First-principles data

We ran HSE06 on O₄ScY (No. 8) and found that its theoretical largest gap near EF is 5.473 eV and its theoretical energy separation between the highest filled and lowest empty states is 5.473 eV.

When a neutral Te vacancy (V_{Te}) (site 3 of 3) in ordered GeS₀.₃₇₅Te₀.₆₂₅ (No. 8) (32-atom simulation cell) is calculated with LDA, the theoretical largest gap near EF is 0.285 eV and the theoretical energy separation between the highest filled and lowest empty states is 0.285 eV.

When Br₆PoRb₂ (No. 225) is calculated with LDA, the theoretical largest gap near EF is 2.310 eV and the theoretical energy separation between the highest filled and lowest empty states is 2.310 eV.

When a neutral Ca vacancy (V_{Ca}) (14-fold site) in Bi₂Ca₄O (No. 139) (35-atom simulation cell) is calculated with AM05, the theoretical largest gap near EF is 0.849 eV and the theoretical energy separation between the highest filled and lowest empty states is 0.000 eV.

We ran PBEsol on a sheet of ordered GeS₀.₅Se₀.₅ and found that its theoretical largest gap near EF is 1.030 eV and its theoretical energy separation between the highest filled and lowest empty states is 1.030 eV.

We ran MGGAC on Si incorporated on the P sublattice (Si_{P}) (site 2 of 6) in B₂Ga₂P₃Sb (No. 1) (on 1 of 12 sublattice sites) and found that its theoretical largest gap near EF is 0.509 eV and its theoretical energy separation between the highest filled and lowest empty states is 0.000 eV.

When Lu substituting for Ca in a sheet of CaFAt (1 in 8) is calculated with HSE06, the theoretical largest gap near EF is 3.257 eV, the theoretical energy separation between the highest filled and lowest empty states is 0.366 eV, the M_tot per cell is 1 μ_B and the maximum local spin moment is 0.271 μ_B.

When a neutral Sn interstitial (Snᵢ) in Hf₂S₄Se₆Sn₃ (No. 156) (45-atom simulation cell) is calculated with HSE06+D3(BJ), the theoretical largest gap near EF is 0.752 eV and the theoretical energy separation between the highest filled and lowest empty states is 0.000 eV.